Simulation summary

bare GaAs(110) surface, surface Ga atom (bonded to 3 As, and to O of the adsorbate; 0.5 Å below the adsorbate-free surface's top heavy atom; one of 2 alike) beside reacted O3 (split into O2 (on As and Ga) and O (on Ga)), surface coverage 0.74 nm⁻² by HSE06 ΔSCF on r²SCAN+rVV10 geometries (remark: its lab check passed, but had no case like this; other products may be lower) -> binding energy offset of the gallium 2p3/2 photoemission peak from the substrate's own peak 0.25 eV
clean monoclinic HfO<sub>2</sub>(-111) slab, Ga atom (bonded to 3 C, and to O of the surface) of intact adsorbed GaMe3, surface coverage 0.76 nm⁻² by r²SCAN ΔSCF on r²SCAN+rVV10 geometries (remark: not checked against measurements) -> ΔE<sub>B</sub>(Ga 2p3/2) with Ga bonded to 3 C in gas-phase GaMe3 as zero -1.81 eV, initial-state part of the Ga 2p3/2 shift (relative to Ga bonded to 3 C in gaseous GaMe3) -0.56 eV, final-state (screening) part of the Ga 2p3/2 shift (relative to Ga bonded to 3 C in gaseous GaMe3) -1.25 eV
bare amorphous InGaZnO4, surface Ga atom (bonded to 3 O, and to W of the adsorbate; 1.8 Å below the adsorbate-free surface's top heavy atom) beside intact adsorbed W(CO)6, coverage 0.86 per nm² by PBEsol ΔSCF on r²SCAN+rVV10 geometries (remark: its lab check passed, but had no case like this; one small patch, and a learned potential made the glass; a bond of the surface opens) -> binding energy offset of the gallium 2p3/2 photoemission peak from the substrate's own peak 0.03 eV
bare β-Ga<sub>2</sub>O<sub>3</sub> (010) surface, surface Ga atom (bonded to 6 O; 1.5 Å below the surface's top heavy atom; one of 4 alike) by r²SCAN ΔSCF on r²SCAN+rVV10 geometries (remark: its lab check passed, but had no case like this; the surface is metastable, as it has a lower form) -> binding energy offset of the gallium 2p3/2 photoemission peak from the substrate's own peak -0.01 eV, Ga 2p3/2 BE shift from the substrate line (initial-state part only) -0.11 eV, final-state component of the Ga 2p3/2 CLS (referenced to the substrate line) 0.10 eV
bare AlN(10-10) surface, Ga atom (bonded to 3 C, and to N of the surface) of intact adsorbed GaMe3, surface coverage 1.08 nm⁻² by PBEsol ΔSCF on r²SCAN+rVV10 geometries (remark: not checked against measurements; partly dissociated, with a bond stretched by over 18%; at best metastable, as a reacted form is lower) -> ΔE<sub>B</sub>(Ga 2p3/2) with Ga bonded to 3 C in gas-phase GaMe3 as zero -1.31 eV
clean Mo(110), Ga atom (in CH3Ga; bonded to C, and to 4 Mo of the surface) of reacted GaMe3 (split into CH3Ga (on Mo) and 2 × CH3 (on Mo)), surface coverage 0.89 nm⁻² by r²SCAN ΔSCF on r²SCAN+rVV10 geometries (remark: not checked against measurements; other products may be lower) -> core-level Ga 2p3/2 binding-energy shift (relative to Ga bonded to 3 C in gaseous GaMe3, after adding the adsorbate-free surface's work function) -2.73 eV, initial-state part of the Ga 2p3/2 shift (relative to Ga bonded to 3 C in gaseous GaMe3, after adding the adsorbate-free surface's work function) 0.84 eV, final-state (screening) part of the Ga 2p3/2 shift (relative to Ga bonded to 3 C in gaseous GaMe3, after adding the adsorbate-free surface's work function) -3.57 eV
gaseous isopropoxodimethylgallium (GaMe2(OiPr)), Ga atom (bonded to O and 2 C), isolated gas-phase molecule by RPBE ΔSCF on r²SCAN+rVV10 geometries (remark: its lab check passed, but lacked some of these elements) -> ΔE<sub>B</sub>(Ga 2p3/2) with Ga bonded to 3 C in gas-phase GaMe3 as zero 0.11 eV
α-cristobalite SiO<sub>2</sub>(101) slab with single (Q3) silanols at a coverage of 4.9 nm⁻², Ga atom (in C6H19GaN3; bonded to 3 N, and to O of the surface) of reacted Ga(NMe2)3 (turned into C6H19GaN3 (with H from the slab, on O)), surface coverage 0.61 nm⁻² by r²SCAN ΔSCF on r²SCAN+rVV10 geometries (remark: not checked against measurements; other products may be lower) -> core-level Ga 2p3/2 binding-energy shift (relative to Ga bonded to 3 N in gaseous Ga(NMe2)3) 0.55 eV, initial-state part of the Ga 2p3/2 shift (relative to Ga bonded to 3 N in gaseous Ga(NMe2)3) 0.93 eV, final-state (screening) part of the Ga 2p3/2 shift (relative to Ga bonded to 3 N in gaseous Ga(NMe2)3) -0.38 eV
bare RuAl(110) surface, Ga atom (in CH3Ga; bonded to C, and to 2 Ru of the surface) of reacted GaMe3 (split into CH3Ga (on Ru), CH3 (on Ru) and CH3 (on Al and Ru)), surface coverage 1.00 nm⁻² by PBEsol ΔSCF on r²SCAN+rVV10 geometries (remark: not checked against measurements; other products may be lower) -> core-level Ga 2p3/2 binding-energy shift (relative to Ga bonded to 3 C in gaseous GaMe3, after adding the adsorbate-free surface's work function) -2.13 eV
bare GaN(10-10) surface, surface Ga atom (bonded to 4 N; 0.8 Å below the surface's top heavy atom; one of 6 alike) by HSE06 ΔSCF on r²SCAN+rVV10 geometries (remark: its lab check passed, but had no case like this) -> binding energy offset of the gallium 2p3/2 photoemission peak from the substrate's own peak -0.34 eV
TiN(111), with a full layer of O in the places of the next N, and H on one O in three, Ga atom (bonded to 3 C, and to O of the surface) of intact adsorbed GaMe3, coverage 1.08 per nm² by PBEsol ΔSCF on r²SCAN+rVV10 geometries (remark: not checked against measurements; an idealized termination; the hole is probably overscreened in this small cell) -> core-level Ga 2p3/2 binding-energy shift (relative to Ga bonded to 3 C in gaseous GaMe3, after adding the adsorbate-free surface's work function) -2.89 eV
β-Si3N4(0001) with 6.0 NH2 and 6.0 NH per nm², Ga atom (bonded to 3 C, and to N of the surface) of intact adsorbed GaEt3, coverage 0.67 per nm² by HSE06 ΔSCF on r²SCAN+rVV10 geometries (remark: not checked against measurements) -> core-level Ga 2p3/2 binding-energy shift (relative to Ga bonded to 3 C in gaseous GaEt3) -2.96 eV
bare NiSi(010), in the setting Pnma, whose b is the shortest axis, Ga atom (bonded to 3 C, and to 2 Ni of the surface) of intact adsorbed GaEt3, coverage 0.89 per nm² by RPBE ΔSCF on r²SCAN+rVV10 geometries (remark: not checked against measurements; the thin slab distorts; the surface is metastable, as it has a lower form; partly dissociated, with a bond stretched by over 18%; at best metastable, as a reacted form is lower) -> core-level Ga 2p3/2 binding-energy shift (relative to Ga bonded to 3 C in gaseous GaEt3, after adding the adsorbate-free surface's work function) -1.91 eV
Si(100)-(2×1):H,OH with one of each on every dimer and all OH along the same edge of the row, Ga atom (bonded to 3 C, and to O of the surface) of intact adsorbed GaMe3, surface coverage 0.85 nm⁻² by HSE06 ΔSCF on r²SCAN+rVV10 geometries (remark: not checked against measurements) -> ΔE<sub>B</sub>(Ga 2p3/2) with Ga bonded to 3 C in gas-phase GaMe3 as zero -2.27 eV
gaseous triisopropylgallium (Ga(iPr)3), Ga atom (bonded to 3 C), isolated gas-phase molecule by HSE06 ΔSCF on r²SCAN+rVV10 geometries (remark: its lab check passed, but lacked some of these elements) -> ΔE<sub>B</sub>(Ga 2p3/2) with Ga bonded to 3 C in gas-phase GaMe3 as zero -0.63 eV
α-Al<sub>2</sub>O<sub>3</sub> (0001) (hydroxylated, bridging OH: 15.3 nm⁻²), Ga atom (bonded to 3 C, and to O of the surface) of intact adsorbed GaMe3, surface coverage 0.73 nm⁻² by r²SCAN ΔSCF on r²SCAN+rVV10 geometries (remark: not checked against measurements) -> ΔE<sub>B</sub>(Ga 2p3/2) with Ga bonded to 3 C in gas-phase GaMe3 as zero -2.22 eV, initial-state part of the Ga 2p3/2 shift (relative to Ga bonded to 3 C in gaseous GaMe3) -1.21 eV, final-state (screening) part of the Ga 2p3/2 shift (relative to Ga bonded to 3 C in gaseous GaMe3) -1.01 eV
gaseous gallium trifluoride (GaF3), Ga atom (bonded to 3 F), isolated gas-phase molecule by PBEsol ΔSCF on r²SCAN+rVV10 geometries (remark: its lab check passed, but lacked some of these elements) -> ΔE<sub>B</sub>(Ga 2p3/2) with Ga bonded to 3 C in gas-phase GaMe3 as zero 3.82 eV
clean W(110), Ga atom (in CH3Ga; bonded to C, and to 4 W of the surface) of reacted GaMe3 (split into CH3Ga (on W) and 2 × CH3 (on W)), surface coverage 0.88 nm⁻² by RPBE ΔSCF on r²SCAN+rVV10 geometries (remark: not checked against measurements; other products may be lower) -> core-level Ga 2p3/2 binding-energy shift (relative to Ga bonded to 3 C in gaseous GaMe3, after adding the adsorbate-free surface's work function) -2.52 eV